Computed values

We ran DFT (r2SCAN) on monoclinic AlGa₅As₂Sb₄ [C2] and found that its average electron effective mass is 0.04 m₀.
When tetragonal ordered Ba₀.₂₅Sr₀.₇₅ZrO₃ [P4̄2m] ((001) plane strained biaxially by +0.5%) is calculated with DFT (r2SCAN), the strain perpendicular to the (001) plane is -0.273 %.
When MgCu2SiSSe3 [Cm] (Cm order with 50% unlike pairs) is calculated with SevenNet-l3i5 (machine-learned potential), the E − E(Cm order, 67% unlike pairs) is 16.35 meV/atom.
We ran MACE-MPA-0 (machine-learned potential) on tetragonal MnCdGe [P4/nmm] and found that its bulk modulus B is 61 GPa.
When Hg2Be3Se3Te2 [Cm] (-2% uniaxial strain along [010]) is calculated with DFT (r2SCAN), the computed band-gap energy is 0.6 eV.
When tetragonal BiCuCa [P4/nmm] is calculated with OFR2, the formation energy per atom is -0.5 eV atom⁻¹.
When tetragonal PdIrFe₄Si₂ [P4̄m2] is calculated with DFT (PBEsol), the computed band-gap energy is 0.0 eV.
When hexagonal Co₆BGa₂ [P6̄2m] (alternating spin-up and spin-down (0001) planes) is calculated with PBEsol+SOC, the computed band-gap energy is 0.0 eV.
We ran PET-MAD-S 1.6 (machine-learned potential) on CaAg2S2 [P-3m1] and found that its lowest zone-center optical phonon frequency (negative if imaginary) is 71.89 cm⁻¹.
We ran DFT (PBEsol) on rhombohedral Mn₆PbTe₇ [R3m] (remark: doubtful) and found that its net magnetic moment μ is 0.7 μB per atom.
When hexagonal AlMo₄GeC₂ [P6̄m2] ((101̄0) plane strained biaxially by -2.4%) is calculated with hybrid DFT (HSE06), the computed band-gap energy is 0.0 eV.
We ran DFT (PBEsol) on rhombohedral Co₃MoSi₄ [R3] ((0001) plane strained biaxially by +0.5%) and found that its volume is 12 Å^3/atom.
When orthorhombic PdZrGe [Pnma] is calculated with HISS+SOC, the computed band-gap energy is 0.0 eV.
When enargite-type Cu₃PSe₄ ((001) plane strained biaxially by -2%) is calculated with DFT (PBEsol), the E_strain is 7.394 meV/atom and the mean in-plane normal stress in the tension-positive convention is -2.928 GPa.
We ran GLLB-SC on monoclinic ordered Rb₂Te₀.₅S₀.₅Se₂ [Cm] ((100) biaxial strain, ε_∥ = +2.4%, ε_⊥ = 0) and found that its computed E_g (direct) is 2.072 eV.
We ran optB88-vdW on monoclinic RhNiCo₂W₂ [C2] ((001) plane strained biaxially by +1.6%) and found that its computed band-gap energy is 0.0 eV.
When tetragonal In₂Cu₃Sb [P4/mmm] is calculated with DFT (r2SCAN), the formation energy per atom is 0.2 eV atom⁻¹.
We ran SCAN on Co2GaGe [Fm-3m] (+2.25% uniaxial strain along [111]) and found that its net magnetic moment μ is 0.4 μB per atom.
When rhombohedral C₆H₁₂N₃OP [R3m] is calculated with MS1 (remark: doubtful: it includes the strain energy of another functional's geometry), the formation energy per atom is -0.2 eV atom⁻¹.
We ran SCAN on K2AgRhCl6 [Fm-3m] and found that its average electron effective mass is 0.44 m₀.
When MnPtFe6 [P-6m2] is calculated with hybrid DFT (HSE06), the density of states within about 0.2 eV of the Fermi energy is 0.366 states/eV per atom, the spin polarisation in the vicinity of the Fermi level is -46.31 % and the maximum spin magnetic moment on a single atom is 3.912 μB.
We ran DFT (LDA) on trigonal Al₄CoNi [P3m1] (remark: doubtful: it includes the strain energy of another functional's geometry) and found that its formation energy per atom is -0.2 eV atom⁻¹.
We ran DFT (r2SCAN) on FePd2PtNi4 [Pm] and found that its volume is 13 Å^3/atom.
When monoclinic PbC₂O₄ [C2/c] is calculated with rev-vdW-DF2, the average electron effective mass is 2.53 m₀.